Calculated properties

According to r2SCAN, an O atom (bonded to 4 Zn; 3.00 Å from the defect) at an O vacancy (charge 0; the missing O was bonded to 2 In, 1 Ga and 1 Zn; nearest metals In at 1.9 Å, Zn at 2.0 Å, Ga at 2.0 Å, In at 2.1 Å and Zn at 3.3 Å) in amorphous InGaZnO4 (remark: such values missed their lab check; a learned potential made the glass) has a quadrupole coupling C_Q of ¹⁷O of 2.52 MHz and a field-gradient asymmetry η of 0.87.